Calculated properties

With r2SCAN+rVV10, we obtain for SrRhGe (P4/nmm) a permittivity at 633 nm (ε1) of -3.6 and a permittivity at 633 nm (ε2) of 13.